Computed values

Q: What does BEEF-vdW give for a film with its surfaces parallel to the (101̄0) planes of VNi₃ (thickness ≈ 8 Å)?
A: The density of states within about 0.2 eV of the Fermi energy is 0.744 states/eV per atom.

Task: estimate the DFT-r2SCAN result for the (11-20) surface of VWAl (P3m1) (4.3 Å film).
Answer: density of states within about 0.2 eV of the Fermi energy 0.812 states/eV per atom

Q: What does DFT-HSE06 give for the (110) surface of TaFe (Pm-3m) (8.6 Å film)?
A: The density of states within about 0.2 eV of the Fermi energy is 0.669 states/eV per atom, the spin polarisation near the Fermi level is 8.55 % and the largest single-site spin moment (m_max) is 2.295 Bohr magnetons.

Q: What does DFT-HSE06 give for the (11-20) surface of BaSrAg2Zn2 (P-3m1) (6.9 Å film) (remark: doubtful)?
A: The density of states within about 0.2 eV of the Fermi energy is 0.538 states/eV per atom.

Task: estimate the DFT (LDA) result for the Cu₃SbTe₄ (100) surface (I4̄2m, No. 121) (12.1 Å thin film) (remark: doubtful: the average over energy may be far from the value at the Fermi level itself, and can even change the other way).
Answer: density of states within about 0.2 eV of the Fermi energy 0.425 states/eV per atom

Q: What does DFT-PBEsol give for a film with its surfaces parallel to the (100) planes of Sc₄SiPS₂ (ca. 10 Å thick, outermost scandium exchanged for aluminum) (remark: doubtful)?
A: The density of states within about 0.2 eV of the Fermi energy is 0.256 states/eV per atom.

Q: What does DFT-PBEsol give for a film with its surfaces parallel to the (010) planes of FeCoSi (ca. 7 Å thick, outermost cobalt exchanged for zirconium)?
A: The density of states within about 0.2 eV of the Fermi energy is 0.941 states/eV per atom, the spin polarisation near the Fermi level is -24.85 % and the largest single-site spin moment (m_max) is 1.842 Bohr magnetons.

Q: What does DFT-r2SCAN give for a film with its surfaces parallel to the (100) planes of NbPt₆Ni₂ (approximately 11 Å thick, indexed in the ordered unit cell, with Ir on the outermost Pt sites)?
A: The density of states within about 0.2 eV of the Fermi energy is 1.028 states/eV per atom.

Task: estimate the DFT-r2SCAN result for a nanosheet of Zr₃NbTe₈ (R3̄m, No. 166) (1-layer-thick film) (remark: doubtful).
Answer: density of states within about 0.2 eV of the Fermi energy 0.237 states/eV per atom

Task: estimate the DFT-HSE06 result for the Fr₂NbBr₆ (110) surface (Fm3̄m, No. 225) (3.8 Å thin film).
Answer: density of states within about 0.2 eV of the Fermi energy 0.603 states/eV per atom

Q: What does DFT-r2SCAN give for a (100) film of CaAuZn3 (about 8 Å thick, with Cu for the outermost Au)?
A: The density of states within about 0.2 eV of the Fermi energy is 0.481 states/eV per atom.

Task: estimate the optB88-vdW result for the YRuO₄ (001) surface (P2₁/c, No. 14) (10.8 Å thin film).
Answer: density of states within about 0.2 eV of the Fermi energy 0.437 states/eV per atom

Task: estimate the DFT-r2SCAN result for the Ca₂Pt₂GaSn₃ (010) surface (Cm, No. 8) (4.4 Å thin film) (remark: doubtful).
Answer: density of states within about 0.2 eV of the Fermi energy 0.298 states/eV per atom

Q: What does DFT (LDA) give for the SrNi₂Sb₂ (100) surface (P4/nmm, No. 129) (4.5 Å thin film)?
A: The density of states within about 0.2 eV of the Fermi energy is 0.824 states/eV per atom.

Q: What does DFT-HSE06 give for a film with its surfaces parallel to the (110) planes of Ti₃Co₂Cu (ca. 8 Å thick, outermost cobalt exchanged for ruthenium)?
A: The density of states within about 0.2 eV of the Fermi energy is 0.385 states/eV per atom.

Task: estimate the WC result for the ordered SrMg₀.₅Zn₀.₅ (112̄0) surface (R3m, No. 160) (7.1 Å thin film).
Answer: density of states within about 0.2 eV of the Fermi energy 0.853 states/eV per atom